First-principles data

Calculations on the initial uptake of bis(ethylcyclopentadienyl)ruthenium with no inhibitor on disordered RuO2 layer on Ru(0001), with 3.8 OH per nm² (a model of ruthenium's native oxide) versus methylated amorphous SiO2 (a model of SiOCH), with 2.8 Si-CH3 and 1.4 OH per nm² (precursor at 10 Pa) with transition-state theory on rev-vdW-DF2//r2SCAN+rVV10 (no better than guessing on published processes) (remark: this method missed its lab check on sticking probabilities; first steps on ideal surfaces, not a film's selectivity; one patch of a glass that a learned potential made; the limits are for a further step that takes 1 s or no time; the slab may have a lower form; this approach missed its lab check on selectivity; uptake on SiOCH may be too high; uptake on oxidised Ru is rough) yield a lower end of the estimated range of log10 of the oxidised Ru versus SiOCH uptake-rate ratio at 150 °C of 16.8, a lower end of the estimated range of log10 of the oxidised Ru versus SiOCH uptake-rate ratio at 250 °C of 13.3, a lower end of the estimated range of log10 of the oxidised Ru versus SiOCH uptake-rate ratio at 350 °C of 8.3, an upper bound of the log10 uptake-rate ratio of oxidised Ru to SiOCH at 150 °C of 19.8, an upper bound of the log10 uptake-rate ratio of oxidised Ru to SiOCH at 250 °C of 15.1 and an upper bound of the log10 uptake-rate ratio of oxidised Ru to SiOCH at 350 °C of 12.0.